Computed values

Task: estimate the Meep, on r2SCAN with the gap of HSE06 result for Fe7TaO12 (P1).
Answer: wire-grid extinction ratio at 193 nm 34.3 dB and wire-grid transmittance at 193 nm 28 %

Task: estimate the Meep, on r2SCAN+rVV10 result for silver thiophosphate (Ag3PS4) (Pmn21, no. 31) (gap: own, wavelength: 193, period: 100, width: 30, height: 150).
Answer: wire-grid extinction ratio at 193 nm 34.3 dB and wire-grid transmittance at 193 nm 26 %

Q: What does Meep, on r2SCAN with the gap of HSE06 give for KBa11Ru3OsH24O3F (Pm, no. 6)?
A: The wire-grid extinction ratio at 193 nm is 49.9 dB and the wire-grid transmittance at 193 nm is 28 %.

Task: estimate the Meep, on r2SCAN with the gap of HSE06 result for MgNi2V2O8 (Cmce).
Answer: wire-grid extinction ratio at 193 nm 36.7 dB and wire-grid transmittance at 193 nm 23 %